Crystal; Symmetry; Case; Functional; Remark; Result
PtBaP; P2₁3; -; PET-OMat-S (machine-learned potential); -; energy of formation -1.09 eV per atom
Bi₂CuLiS₆; R3; (0001) in-plane biaxial strain of +2.4%, no out-of-plane cell relaxation; GGA-PBEsol; -; "density of states within about 0.2 eV of the Fermi level 0.722 states/eV per atom; energy relative to the unstrained cell 8.736 meV/atom; mean in-plane stress, positive in tension 2.730 GPa"
MnCrPGe; Cm; -3% [100] uniaxial strain, lateral dimensions fixed; LAK; doubtful; "density of states within about 0.4 eV of the Fermi level 0.421 states/eV per atom; largest spin moment on one atom 2.533 μB"
ordered MoS₁.₂₅Se₀.₇₅; P3m1; (0001) in-plane biaxial strain of -1%; PBE+D3(BJ); -; volume 17.9 Å³ per atom